Crystal & Symmetry & Functional & Remark & Result \\
\hline
Ag3AlGa2O6 & No. 12 & DD-r²SCANH & - & computed band gap 2.82 eV \\
Ti2AlC MAX phase & P63/mmc & r²SCAN & - & volume 13.9 Å³/atom \\
BeZn3O4 & No. 115 & HSE06+BSE & - & refractive index at 589 nm with excitons 2.094 \\
Ta5Cu & P2/m & PBEsol+DMFT & - & largest lasting moment of a d shell in the paramagnet 0.000 μB; largest instantaneous moment of a d shell 0.492 μB; mass enhancement of the quasiparticles 1.001 \\
Ta3VMo2 & No. 123 & MACE-MPA-0 (machine-learned potential) & - & bulk modulus 236 GPa \\
ReNi5 & No. 65 & MACE-MPA-0 (machine-learned potential) & without LO-TO splitting & highest zone-center phonon 254 cm-1 \\
LiCaZrAu & No. 216 & AM05+SOC & - & formation energy -0.13 eV/atom \\
HgZn3Se3Te & No. 156 & r²SCAN & - & volume 25.7 Å³/atom \\